| crystal | system | theory | remark | result |
|---|---|---|---|---|
| interstitial Ta in a-SiN:H with 20 at.% H | charge +2, mean over cells' lowest sites | r²SCAN | the glass is a bond-switching model | Bader partial charge of tantalum 2.07 e; M_tot 1 Bohr magnetons |
| amorphous HfO₂ surface at a coverage of 6.7 OH per nm² | Ta atom (in C8H24N4Ta; bonded to 4 N, and to 2 O of the surface) of the adsorbed product of the step O-H* + Ta(NMe2)5 → O-Ta(NMe2)4* + HNMe2, coverage 0.84 per nm² | r2SCAN on r2SCAN+rVV10 geometries | one small patch, and a learned potential made the glass; the product may have lower forms | Q_Bader of Ta (ground state) 2.69 e; Bader atomic charge q(Ta) in the core-hole final state, hole charge counted 2.42 e; adsorbate Bader electron gain in the core-hole state (overstates charge transfer) 0.30 |
| adsorbate-free Ta (110) facet | surface Ta atom (bonded to 10 Ta, and to F and W of the adsorbate; level with the adsorbate-free surface's top heavy atom) beside reacted WF6 (split into F4W (on Ta) and 2 × F (on Ta)), coverage 0.81 per nm² | r2SCAN on r2SCAN+rVV10 geometries | other products may be lower | Q_Bader of Ta (ground state) 0.42 e; Bader atomic charge q(Ta) in the core-hole final state, hole charge counted -0.32 e |
| adsorbate-free W (110) facet | Ta atom (bonded to 5 Cl, and to 3 W of the surface) of intact adsorbed TaCl5, coverage 0.88 per nm² | r2SCAN on r2SCAN+rVV10 geometries | partly dissociated, with a bond stretched by over 18%; at best metastable, as a reacted form is lower | Q_Bader of Ta (ground state) 1.72 e; Bader atomic charge q(Ta) in the core-hole final state, hole charge counted 1.20 e; adsorbate Bader electron gain in the core-hole state (overstates charge transfer) 1.29 |
| bare Si0.5Ge0.5(100), with buckled dimers (p(2×2)) | Ta atom (bonded to 5 Cl, and to Ge of the surface) of intact adsorbed TaCl5, coverage 0.82 per nm² | r2SCAN on r2SCAN+rVV10 geometries | one random arrangement of the alloy; partly dissociated, with a bond stretched by over 18%; less sure, as electrons probably drifted into a level that the hole pulls down | Bader atomic charge q(Ta) in the core-hole final state, hole charge counted 1.82 e; adsorbate Bader electron gain in the core-hole state (overstates charge transfer) 0.79 |